Computed values

TiNb4 [C2/m], [100] axis strained uniaxially by -0.8% | DFT-r2SCAN | density of states within about 0.2 eV of the Fermi level: 1.373 states/eV per atom | energy relative to the unstrained cell: 0.554 meV/atom | uniaxial stress, positive in tension: -1.024 GPa
CrNi5Cu2 [I4/mmm] | DFT-HSE06 (remark: doubtful: it relaxed to a cell whose proportions differ from the given one's by over 8%) | theoretical band gap: 0.00 eV
Ti4N3SO [Cm] | OFR2 | theoretical band gap: 0.00 eV
Ca2Au5Al2 [P4/mmm], under biaxial strain of +0.5% in the (100) plane | DFT-PBEsol (remark: doubtful) | density of states within about 0.2 eV of the Fermi level: 0.416 states/eV per atom